At the PBE+rVV10L level, an atomically thin sheet of ordered Bi2Te0.5S2.5 shows a CBM depth below vacuum of 5.32 eV.
According to RPBE, P substituting for Se in a sheet of Sn2PtS4Se2 (1 in 6) has a CBM depth below vacuum of 5.60 eV.